Calculated properties

1. rhombohedral Li₂NbBiO₆ (space group R-3, no. 148), +0.8% biaxial strain in the (0001) plane: HSE06@PBE theoretical energy gap 2.94 eV
2. cubic Ti₃AlB (space group Pm-3m, no. 221), -2.4% uniaxial strain along [110]: revPBE theoretical energy gap 0.00 eV
3. Ag2Ga2SeTe3 (space group Fmm2): DFT (PBEsol) theoretical energy gap 0.00 eV
4. monoclinic Ga₂Al₂SnO₈ (space group C2/m, no. 12), -1% biaxial strain in the (100) plane: r2SCAN meta-GGA theoretical energy gap 3.86 eV
5. rhombohedral ordered Sc₀.₆Al₀.₄N (space group R-3m, no. 166), +1.5% shear strain between [1-100] and [0001]: DFT-LDA theoretical energy gap 0.32 eV
6. trigonal ordered MoS₀.₅Se₁.₅ (space group P3m1, no. 156): HSE06@PBE theoretical energy gap 1.27 eV
7. trigonal In₂O₃ (space group P3₁21, no. 152): DFT (PBEsol) theoretical energy gap 0.27 eV [experiment: In2O3 (cubic, Ia-3): band gap 2.8 eV (direct)]
8. orthorhombic RuCoPtAg (space group Pmmm, no. 47), at 4.5 GPa: LDA (VWN) theoretical energy gap 0.00 eV